Computed values

cubic AlNiBa (space group P2₁3, #198) by r2SCAN → dNN(Ni–Al) 2.41 Å, dNN(Ba–Ni) 2.89 Å
C19H15FeNO3 (space group P-1) by r2SCAN+rVV10 → dNN(H–C) 1.08 Å, dNN(N–O) 1.23 Å, dNN(C–O) 1.24 Å, nearest-neighbour C–C distance 1.34 Å, dNN(Fe–C) 2.01 Å